trinickel silicide (Pm-3m, #221), one O atom captured by the Si monovacancy, O adjacent to 4 Ni, relative to the defect-free crystal and gas-phase O2, pure Si as reservoir for the removed Si | PBEsol on rescaled r2SCAN geometries (remark: not checked against measurements) | heat of solution without zero-point correction: 3.59 eV | impurity solution energy after r2SCAN zero-point correction: 3.61 eV
gaseous Te(SH)2⁻, doublet, anion of: bis(sulfanyl)tellurium | ωB97X-D3(BJ) | ZPE: 0.474 eV | lowest harmonic vibrational frequency: 77 cm^-1 | highest vibrational frequency in the harmonic approximation: 2749 cm^-1
W(110) (clean) vs. a-SiO2 (4.1 OH nm⁻²), initial uptake of dimethylbis(methylcyclopentadienyl)hafnium after the inhibitor aniline (100 Pa; a full layer wherever it stays), precursor supplied at 10 Pa | transition-state theory on rev-vdW-DF2//r2SCAN+rVV10 (no better than guessing on published processes) (remark: this method missed its lab check on sticking probabilities; first steps on ideal surfaces, not a film's selectivity; one patch of a glass that a learned potential made; the slab has a lower form; this approach missed its lab check on selectivity; uptake on W(110) is rough) | lg of the substrate-to-substrate uptake rate ratio, W(110) divided by SiO2, T = 150 °C: -2.4 | lg of the substrate-to-substrate uptake rate ratio, W(110) divided by SiO2, T = 250 °C: -2.1 | lg of the substrate-to-substrate uptake rate ratio, W(110) divided by SiO2, T = 350 °C: -1.9
polar orthorhombic (Pca21) ZrO2 with Ca on 3.12% of the cation sites and compensating vacancies on 1.56% of the O sites, (111) film at +2% biaxial strain, one quasi-random Zr31CaO63 cell | r2SCAN+rVV10 | effective coordination number around Ca: 6.0 | mean bond length around Ca: 2.318 Å | effective coordination number around Zr: 6.5 | mean bond length around Zr: 2.150 Å | effective coordination number around O: 3.3 | mean bond length around O: 2.153 Å
gas-phase reaction TaI4 → TaI3 + I | r2SCAN-D4//PBE0-D3(BJ) (remark: not checked against measurements) | ΔH_298K of reaction: 300.8 kJ/mol
amorphous SiO2 with 4.1 OH per nm², MoCl5 adsorbed on a full inhibitor layer of (dimethylamino)trimethylsilane (bound by SiMe3(NMe2) + H* → SiC3H9* + C2H7N; 2.8 per nm²), 1.45 nm² cell | transition-state theory on rev-vdW-DF2//r2SCAN+rVV10 (remark: not checked against measurements; one patch of a glass that a learned potential made; the slab has a lower form; with estimated vibrations) | common logarithm of k_des in s⁻¹ for the molecularly adsorbed species leaving intact at 250 °C: 13.0
a-InGaO (In:Ga = 2:1), Ga atom (bonded to 5 O; 3.32 Å from the defect) at an O vacancy (charge +2; the missing O was bonded to 3 In and 1 Ga; nearest metals Ga at 2.1 Å, In at 2.2 Å, In at 2.6 Å, In at 2.6 Å and Ga at 3.3 Å) | DFT (r2SCAN) (remark: not checked against measurements; a learned potential made the glass; without the cell's charged background, about 0.2 eV higher per unit of positive charge; with the core hole its sign may differ) | Ga 1s XPS binding energy shift (initial-state approximation) referenced to the mean of all Ga sites in the defect-free film: 0.04 eV | change in the atom's initial-state Ga 1s binding energy on introducing the defect: 0.09 eV
rutile TiO2 with 1 Dy for Ti and 1 interstitial H in 8 formula units, lowest arrangement found, stress-free, space group P1, the ideal rutile cell's axes a ≤ b, single domain at 0 K and fixed strain | DFT (PBEsol) (remark: the same calculation in r2SCAN+rVV10 missed its lab check; the cell is polar, so this may be a frozen ferroelectric's response; undoped rutile TiO2 comes out much too soft) | lowest principal static k-value: 28.1 | middle eigenvalue of the static dielectric tensor: 73.3 | largest principal zero-frequency dielectric constant: 103
trivalent Ge center back-bonded to two Ge atoms and one O atom near the Ge(001)/Al2O3 interface, 0.3 Å into the Ge from interface 2, the lower (001) face of Ge against Al2O3, total charge +1, reaction: Ge-H + H on an anion → bare Ge + H2 | HISS + transition-state theory with a kT/h prefactor (remark: one path at one site in one model; the atom ends bonded to another, not bare; not checked against measurements) | log10 of the reverse-reaction rate per second with zero-point vibrational energy correction, 125 °C: 10.9 | log10 of the reverse-reaction rate per second with zero-point vibrational energy correction, 400 °C: 12.0
freestanding Hf0.5Zr0.5O2 membrane with (011) faces and 8 cation layers, derived from the monoclinic P21/c polymorph, alternating Hf and Zr planes, 1 O replaced by NH per 38 Å² cell on each surface | r2SCAN+rVV10 (remark: not checked against measurements; sensitive to the arrangement of H) | layer-resolved ECoN, cation layer 1 from the higher-E_vac surface: 5.3 | layer-resolved ECoN, cation layer 2 from the higher-E_vac surface: 6.2 | layer-resolved ECoN, cation layer 3 from the higher-E_vac surface: 6.8 | layer-resolved ECoN, cation layer 4 from the higher-E_vac surface: 6.8 | layer-resolved ECoN, cation layer 5 from the higher-E_vac surface: 6.8 | layer-resolved ECoN, cation layer 6 from the higher-E_vac surface: 6.8
a-InGaO (In:Ga = 1:2), Ga atom (bonded to 4 O; 3.99 Å from the defect) at an O vacancy (charge 0; the missing O was bonded to 2 In and 2 Ga; nearest metals Ga at 1.5 Å, In at 1.9 Å, In at 2.3 Å, Ga at 2.5 Å and Ga at 3.4 Å) | DFT (r2SCAN) (remark: not checked against measurements; a learned potential made the glass; with the core hole its sign may differ) | Ga 1s XPS binding energy shift (initial-state approximation) referenced to the mean of all Ga sites in the defect-free film: -0.03 eV | change in the atom's initial-state Ga 1s binding energy on introducing the defect: 0.10 eV
gaseous Ir(hfac), name: (hexafluoroacetylacetonato)iridium | ωB97M-V//ωB97X-D3(BJ) (remark: not checked against measurements) | vertical ionization potential: 7.87 eV | adiabatic ionization energy (AIE): 7.80 eV | EA (vertical): 1.39 eV
amorphous HfO2 with 6.7 OH per 100 Å² of surface, reaction O-[C3H9Si]* + HfCp2Me2 → O-Hf(C5H5)2Me* + [C3H9Si]Me (HfCp2Me2 = bis(cyclopentadienyl)dimethylhafnium) at a full inhibitor layer of (dimethylamino)trimethylsilane (bound by SiMe3(NMe2) + H* → SiC3H9* + C2H7N; 2.5 per nm²), less one molecule per cell,, 10 Pa gas pressure, 1.19 nm² cell | transition-state theory on ωB97M-V//r2SCAN+rVV10 (remark: not checked against measurements; a higher saddle may lie on the way; an unconfirmed saddle; one patch of a glass that a learned potential made; with estimated vibrations) | log10(k/s⁻¹) from the adsorbed state at 250 °C: -20.5
MoCp(CO)3 adsorbed on Mo(110) | rev-vdW-DF2 | Bader charge on the adsorbate (net): -2.78 e | Δφ on adsorption at 1.75 nm² per adsorbate: -0.46 eV | highest-frequency harmonic mode of the adsorbate: 3160 cm^-1
wurtzite aluminum nitride, B-C pair (B_Al–C_N), ground-state structure at each charge state q | DD-r2SCAN (remark: not checked against measurements) | lowest eigenvalue of the elastic dipole tensor in charge state 0 (positive for lattice expansion): -12.1 eV | intermediate eigenvalue of the elastic dipole tensor in charge state 0 (positive for lattice expansion): -7.3 eV | largest principal value of the elastic dipole tensor in charge state 0 (positive for lattice expansion): -5.6 eV
gaseous CClBr2I, name: dibromochloroiodomethane | ωB97M-V without VV10//ωB97X-D3(BJ) | permanent dipole moment (PDM): 0.40 D
amorphous 2:1:3 indium-gallium-zinc oxide, Zn atom (bonded to 4 O; 3.91 Å from the defect) at an O vacancy holding one H (charge -1; as H on metal; the missing O was bonded to 1 In, 2 Ga and 1 Zn; nearest metals Ga at 1.3 Å, In at 1.7 Å, Zn at 2.7 Å, Ga at 3.1 Å and Zn at 3.3 Å) | DFT (r2SCAN) (remark: such values missed their lab check; a learned potential made the glass; metals trap two of the electrons, and in HSE06 such forms are almost never as stable as charge +1) | ⁶⁷Zn quadrupolar coupling constant C_Q: 38.2 MHz | electric field gradient asymmetry parameter: 0.73
alumina, Al PKA, α-Al2O3 structure type, 6 coordinating O atoms, supercell of 190 atoms at 0 K, momentum imparted along [1 -0.12 -0.88 -0.05], 38° from the vector to a coordinating atom, Al atom 2.7 Å ahead lying 0.8 Å off the recoil line | r2SCAN molecular dynamics | highest kinetic energy reached by any atom except the primary knock-on atom after a recoil of 88.7 eV: 26.2 eV
Si3N4 in the amorphous state, reaction Si-N + H2S → Si-SH + H-N of one molecule with one Si-N bond, at a typical Si–N–Si linkage of 129°, breaking bond 1.65 Å, target Si bonded to 4 N, leaving N to 2 Si | r2SCAN+rVV10 (remark: not checked against measurements; a learned potential made the glass) | insertion energy of the intact molecule from the gas phase to a site beside the bond in the empty glass: 4.01 eV
hydrolytic scission of the Si–N linkage of Si(NHSiH3)2F-NHSiH3, a molecular model of silicon nitride, facilitated by 1,2-diaminoethane in aqueous medium, 3 extra explicit H2O, [etchant] = 1 M, associative alternative to the lowest pathway found | PBE0-D3(BJ)/SMD//B3LYP-D4 (remark: this method missed its lab check; ωB97M-V's Si-N barriers are far below those from measured etch rates) | free energy of activation ΔG_act (25 °C, max. rise from reactants or any prior minimum): 48.6 kJ/mol
amorphous 4:1:1 indium-gallium-zinc oxide, O atom (bonded to 3 In and 1 Zn; 2.91 Å from the defect) at interstitial H (charge -1; as H on metal; nearest metals In at 1.9 Å, Zn at 2.0 Å, In at 2.0 Å, Ga at 3.2 Å and In at 3.5 Å) | DFT (r2SCAN) (remark: such values missed their lab check; a learned potential made the glass; usually not the lowest form at this charge) | C_Q (e²qQ/h) of ¹⁷O: 3.08 MHz | electric field gradient asymmetry parameter: 0.09
monoclinic ZrO2, space group P21/c, with Gd on 3.12% and Nb on 3.12% of cation sites, cell and ions relaxed to zero stress, single Zr30GdNbO64 SQS cell | hybrid DFT (HSE06) (remark: not checked against measurements) | shortest pseudocubic lattice parameter: 5.157 Å | intermediate pseudocubic lattice parameter: 5.202 Å | max(apc, bpc, cpc): 5.331 Å
clean Ru(0001), reaction HfCp(NMe2)3 → C11H22HfN3* + H* (by C-H scission; HfCp(NMe2)3 = (cyclopentadienyl)tris(dimethylamido)hafnium) at a full inhibitor layer of 1,2,4-triazole (bound by triazole → C2H3N3*; 3.8 per nm²), less one molecule per cell,, 10 Pa gas pressure, 1.57 nm² cell | transition-state theory on r2SCAN+rVV10 (remark: not checked against measurements; assumes that the H is carried off; with estimated vibrations) | log10 of the net rate per site in s⁻¹ at 150 °C, for this reaction in the absence of competing ones: 0.1 | log10 of the net rate per site in s⁻¹ at 250 °C, for this reaction in the absence of competing ones: -1.1 | log10 of the net rate per site in s⁻¹ at 350 °C, for this reaction in the absence of competing ones: -2.0
anatase TiO2 (I41/amd), As on Ti's site | hybrid DFT (HSE06) (remark: this charge state isn't settled) | r_min(As–O), charge state q = +1: 1.82 Å | off-center displacement of As (charge state +1): 0.01 Å | r_min(As–O), charge state q = -1: 2.02 Å | off-center displacement of As (charge state -1): 0.00 Å